Task: estimate the r²SCAN+rVV10 result for the etch step (*O)3Si(OSi(CH3)3) + H2O(g) → (*O)2Si(OH)(OSi(CH3)3) + *OH (H2O breaking the Si-O back bond) on amorphous SiO2 with 2.1 OSiMe3 and 2.1 OH per nm² (at the Si that starts bonded to O at 1.59, O at 1.61, O at 1.65 and O at 1.65 Å, whose 1.65 Å bond breaks, 1.45 nm² cell) (remark: one patch of a glass that a learned potential made; one site of one small amorphous model).
Answer: Si-O distance at the transition state (a bond that the reaction forms) 1.81 Å, O-H distance at the transition state (a bond that the reaction forms) 1.56 Å, O-H distance at the transition state (a bond that the reaction breaks) 1.02 Å, Si-O distance at the transition state (a bond that the reaction breaks) 2.15 Å and lower bound on the transition state's imaginary frequency 249 cm-1

Task: estimate the HISS result for a P vacancy near the interface between Al<sub>2</sub>O<sub>3</sub> and In-terminated InP(001) (8.0 Å into the InP from interface 1, the upper cation-terminated (001) face of InP against Al2O3, at a site bonded to 4 In, Fermi level at the VBM of InP, against black P) (remark: one site in one model; not checked against measurements).
Answer: formation energy (charge +1) 2.11 eV, formation energy (charge 0) 3.48 eV and formation energy (charge -1) 4.74 eV

Q: What does r²SCAN ΔSCF on r²SCAN+rVV10 geometries give for a W atom (bonded to 5 Cl, and to O of the surface) of intact adsorbed WCl5 on Ru(0001), with a quarter layer of O in hcp hollows (2×2) (coverage 0.99 per nm²) (remark: its lab check passed, but had no case like this; its calibration, in a metal, may not carry over; about the mean of a spin-split line; less sure for a transition metal in a compound)?
A: The core-level W 4f7/2 binding energy (from the Fermi level, calibrated to one measured line) is 32.23 eV.

Task: estimate the HSE06 result for a vacancy of O next to interstitial H in monoclinic HfO2 in P21/c (on the O site with 4 Hf neighbours at a mean 2.20 Å, net spin 1 μB at charge 0 and 0 μB at charge -1, in a metastable form at charge 0) (remark: one charge is never the lowest (negative U); such energies were too low in their lab check).
Answer: vertical photoionization energy (electron release from charge -1) 2.57 eV

Q: What does harmonic transition-state theory on optB88-vdW//rev-vdW-DF2 give for *Si<sub>3</sub>H<sub>8</sub> decomposition to *SiH<sub>3</sub>SiH<sub>2</sub> + *SiH<sub>3</sub> over the Si-terminated (10-12) facet of TaSi<sub>2</sub> already covered by 7.9 Br adatoms per nm² (surface cell area 1.53 nm²) (remark: the same calculation in rev-vdW-DF2 missed its lab check on clean surfaces' barriers; the surface itself rearranges; an adsorbed state may be short-lived; the layer has a lower arrangement that the search missed; the layer rearranges into a higher form than its reference, and a lower one may exist; may include a further rebuilding of the surface; only an estimate, as no saddle converged)?
A: The log10 of the backward rate constant in s⁻¹ (300 °C, per site at unit coverages) is 2.4.

Task: estimate the harmonic transition-state theory on RPBE//rev-vdW-DF2 result for the reaction AlH2(Me-amd)* → AlH2* + Me-amd* on Al/Cu-terminated θ-CuAl2(101) (Me-amd: N,N'-dimethylacetamidinate).
Answer: log10 of the forward rate constant in s⁻¹ (200 °C) 10.5, log10 of the forward rate constant in s⁻¹ (300 °C) 11.0, log10 of the forward rate constant in s⁻¹ (400 °C) 11.4, log10 of the backward rate constant in s⁻¹ (300 °C, per site at unit coverages) 10.7 and log10 of the reaction probability per collision from the gas (300 °C) -7.2

Q: What does rev-vdW-DF2 give for the band of the C-C stretch of CH bonded to two C and Ru (the lower in wavenumber of 2 such; one mode per cell) at the reacting site after the step RuCp2 → Ru(C5H5)* + C5H5* on Al(111) (clean) (cell area 1.1 nm²) (remark: the product may have lower forms)?
A: The mean length of the stretching bonds is 1.433 Å.

Task: estimate the RPBE//rev-vdW-DF2 result for atomic H adsorbed on Co/Si-terminated CoSi(100) precovered with 3.2 Me-amd per nm² (1.56 nm² cell, Me-amd: N,N'-dimethylacetamidinate) (remark: the same calculation in rev-vdW-DF2 missed its lab check on clean surfaces; the layer rearranges into a lower form than its reference).
Answer: formation energy (against H2(g)) -0.17 eV

Q: What does r²SCAN+rVV10//rev-vdW-DF2 give for the surface reaction CH<sub>3</sub>(a) → CH<sub>2</sub>(a) + H(a) on the Si termination of NbSi<sub>2</sub>(10-12) in the presence of 11.7 preadsorbed Si atoms per nm² (surface cell area 1.53 nm²) (remark: not checked against measurements; the layer has a lower arrangement that the search missed)?
A: The reaction energy (each species adsorbed separately) is -0.22 eV.

Task: estimate the PBE0-D3(BJ)//ωB97X-D3(BJ) result for the gas-phase protolysis RhCp(CO)2 + HBr → RhBr(CO)<sub>2</sub> + CpH (remark: the same calculation in ωB97M-V missed its lab check on transition metals' reaction enthalpies).
Answer: reaction enthalpy at 298 K 78.1 kJ/mol

Q: What does r2SCAN give for a complex of F incorporated on the C sublattice and Be incorporated on the Si sublattice in 4H-SiC in P6<sub>3</sub>mc (4H polytype, charge +1, on the C site with 4 Si at 1.89 Å and the Si site with 4 C at 1.89 to 1.90 Å, atom: C with 1 Be at 1.80 Å and 3 Si at 1.84 to 1.85 Å, 1.8 Å from the defect)?
A: The Bader charge of C (ground state) is -2.78 e and the change in the Bader charge of C (from the perfect crystal) is -0.05 e.

Task: estimate the LAK ΔSCF on r²SCAN geometries result for a Ga atom (neighbours O at 1.86, 1.88 and 1.92 Å; H at 1.54 Å; nearest metal Ga at 3.16 Å; 1.54 Å from the defect) at an O vacancy holding one H (charge -1; as H on metal; the missing O was bonded to 1 In and 2 Ga; nearest metals Ga at 1.7 Å, In at 1.9 Å, Ga at 2.1 Å, Ga at 3.1 Å and Ga at 3.6 Å) in amorphous oxide of In and Ga in the atomic ratio 1:5 (remark: not checked against measurements; a learned potential made the glass; metals trap two of the electrons, and in HSE06 such forms are almost never as stable as charge +1; without the cell's charged background, about 0.2 eV higher per unit of positive charge).
Answer: core-level Ga 2p binding-energy shift (relative to its element's mean in the defect-free film) -0.26 eV

Q: What does binary-encounter-Bethe (BEB) theory on Hartree-Fock orbitals with an ωB97M-V threshold give for gaseous P(vinyl) (name: vinylphosphorus) (remark: this method missed its lab check)?
A: The peak total electron-impact ionization cross section is 8.51 Å².

Q: What does r²SCAN+rVV10 give for HNMe2 adsorbed on GaN(0001), with three Cl for every four top Ga atoms (molecular adsorption, coverage 0.95 nm⁻²) (remark: the slab has an unscreened polarization field)?
A: The deformation energy of the surface is 0.01 eV, the deformation energy of the adsorbate is 0.00 eV, the interaction energy of the deformed adsorbate and surface is -0.34 eV and the nonlocal dispersion term of the adsorption energy is -0.19 eV.

Task: estimate the r2SCAN result for a Ga atom (bonded to 5 O; 3.83 Å from the defect) at an O vacancy (charge +2; the missing O was bonded to 3 Ga; nearest metals Ga at 1.7 Å, Ga at 2.0 Å, Ga at 2.8 Å, Ga at 3.3 Å and Ga at 3.3 Å) in amorphous Ga2O3 (remark: not checked against measurements; a learned potential made the glass; includes a lasting rearrangement of the glass; without the cell's charged background, about 0.2 eV higher per unit of positive charge; with the core hole its sign may differ).
Answer: initial-state Ga 1s binding-energy shift (relative to its element's mean in the defect-free film) -0.34 eV and initial-state Ga 1s binding-energy shift (relative to the same atom without the defect) 0.07 eV

Q: What does PBEsol on r²SCAN geometries give for one impact of a neutral 50 eV Ar atom on pristine MgO(100) (normal incidence, aimed 0.1 Å from the highest atom (O), path passing 0.09 Å from O at the top and 0.10 Å from Mg 2.1 Å below the top, slab at 0 K, at peak force on the projectile) (remark: not checked against measurements; one trajectory, not a mean)?
A: The potential energy (relative to the slab at rest and the projectile far away) is 16.79 eV.

Task: estimate the PBEsol ΔSCF on r²SCAN geometries result for a complex of N on the B site and Be incorporated on the B sublattice in h-BN (at the measured lattice, charge +1, atom: B with 3 N at 1.42 to 1.51 Å, 2.5 Å from the defect) (remark: such values missed their lab check, which had only other elements).
Answer: core-level B 1s binding-energy shift (relative to the perfect crystal) 1.78 eV

Task: estimate the HSE06 ΔSCF on r²SCAN+rVV10 geometries result for a surface Zn atom (bonded to 4 O, and to Cl of the adsorbate; 1.1 Å below the adsorbate-free surface's top heavy atom) beside intact adsorbed HfCl4 on hydroxylated (0001) surface of wurtzite ZnO with 5.6 bridging OH groups per nm² (adsorbate coverage of 0.92 per nm²) (remark: its lab check passed, but had no case like this; the slab has an unscreened polarization field; the slab's own field lowers the top's lines by roughly 0.2 eV against the substrate's; a bond of the surface opens).
Answer: core-level Zn 2p3/2 binding-energy shift (relative to the substrate's own line) 0.40 eV

Q: What does optB88-vdW//rev-vdW-DF2 give for the reaction 3/2 Pt(s) + O2(g) → 1/2 Pt3O4(s) (remark: not checked against measurements)?
A: The electronic reaction energy is -2.13 eV, the reaction free energy with each gas at 1 bar (200 °C) is -1.19 eV, the reaction free energy with each gas at 1 bar (300 °C) is -1.00 eV and the reaction free energy with each gas at 1 bar (400 °C) is -0.82 eV.

Task: estimate the r2SCAN result for a vacancy of As in cubic BAs in F-43m (net spin 0 μB at charge +1 and 1 μB at charge 0) (remark: the same atoms are lower as another defect).
Answer: mass-weighted displacement ΔQ between the charge states (+1/0) 0.77 amu^½ Å and largest displacement of an atom between the charge states (+1/0) 0.04 Å

Q: What does DD-r²SCAN give for C incorporated on the Al sublattice in AlN (net spin moment: 1 μB for charge +2, 0 μB for charge +1)?
A: The transition level above valence band (+2/+1) is 1.03 eV and the transition level below conduction band (+2/+1) is 5.62 eV.

Task: estimate the r²SCAN-D4/SMD//B3LYP-D4 result for the aqueous cleavage of the Si-H bond of Si(OSiH3)(SiH3)2-H (a cluster model of silicon's native oxide) by acid hydrolysis with H3O⁺ (3 further explicit waters, etchant at 1 mol/L, direct path with no adduct) (remark: this method missed its lab check; a structure keeps a stray imaginary mode; probably too high, as the hydronium must stay beside the bond).
Answer: Gibbs energy of the transition state relative to the separated reactants (Si-O forms, Si-H breaks and 3 H transfers, 25 °C) 111.7 kJ/mol

Q: What does r²SCAN+rVV10 with HSE06 band edges give for interstitial N in Ge4Se3S in P-1 (an ordered alloy, with the pure elements as reservoirs) (remark: a lower state may be missing; not checked against measurements)?
A: The formation energy with Fermi level in mid gap is 1.70 eV and the most stable charge with Fermi level in mid gap is -1 e.

Q: What does rev-vdW-DF2 give for an ordered monolayer of the thiol C10H5F17S (R-SH → RS* + ½ H2, R = 1H,1H,2H,2H-perfluorodecyl) on bare CoSi2(111), ending in a Si-Co-Si trilayer (2-molecule cell, 3.28 molecules/nm²)?
A: The number of gauche bonds in the tails is 0 per cell, the mean number of bonds to the surface is 2 per molecule, the mean bond length from the molecule's S to the surface's Si is 2.21 Å and the mean bond length from the molecule's S to the surface's Co is 2.29 Å.